Calculated properties

rhombohedral Co3Zn2 (space group R-3m, No. 166) was studied in r2SCAN, where its CIELAB lightness equals 83, its a* (CIELAB colour) equals -1, its CIE 1976 b* coordinate equals 5 and its chroma in the CIE L*a*b* colour space equals 5. Within r2SCAN shifted to the HSE06 gap, trigonal Rb3Cd2PdF9 (space group P-3m1, No. 164) is found to have an ordinary index no at 589 nm (E ⊥ c) of 1.57 and a n (E ∥ c, λ = 589 nm) of 1.56. orthorhombic NiP2TeO9 (space group Pnma, No. 62) was studied in HSE06, where its maximum absolute local magnetic moment on Ni (atomic-sphere integration) equals 1.73 μB. Within r2SCAN+rVV10, Cs2NaRhCl6 (space group Fm-3m) is found to have a volume of 26.5 Å³/atom. monoclinic Ag3CrCl2F6 (space group C2/m, No. 12) was studied in r2SCAN+U, where its DOS(EF) equals 0.26 per eV per atom. Within HSE06, hexagonal ErAgSi (space group P-62m, No. 189) (remark: 4f levels left out) is found to have a calculated band-gap energy of 0.00 eV. hexagonal Ba3Ta6Si4O26 (space group P-62m, No. 189) was studied in r2SCAN shifted to the HSE06 gap, where its ordinary index no at 589 nm (E ⊥ c) equals 1.91 and its n (E ∥ c, λ = 589 nm) equals 2.01. Within r2SCAN, La3Cu4P4F2 (space group I4/mmm) is found to have an unscreened Drude plasma frequency ħω_p of 1.98 eV, a smallest eigenvalue of the unscreened plasma frequency tensor of 0.35 eV, a lowest plasmon frequency of 14.69 eV, a solar absorptance αs (opaque) of 58 %, a fraction of daylight transmitted by a 10-nm-thick film of 31 % and a hyperbolic spectral bandwidth Δ(ħω) of 0.00 eV. Within r2SCAN+rVV10, monoclinic LiSn2IBr4 (space group C2/m, No. 12) is found to have a calculated smallest same-k valence-to-conduction gap with SOC of 2.40 eV. tetragonal NaYZn2F8 (space group I422, No. 97) was studied in r2SCAN, where its closest Zn–F contact distance equals 1.96 Å, its closest Y–F contact distance equals 2.27 Å and its closest Na–F contact distance equals 2.37 Å. tetragonal Ca2NiPt4Sb3 (space group P-4m2, No. 115) was studied in r2SCAN, where its Ni-projected spin moment magnitude from a calculation with spin-orbit coupling equals 0.87 μB. NbCoSi (space group Pnma) was studied in r2SCAN, where its volume-normalized absorption cross section of a small nanosphere in water (400–700 nm) equals 12 μm²/μm³ and its volume-normalized absorption cross section of a small nanosphere in water (700–1350 nm) equals 3.4 μm²/μm³.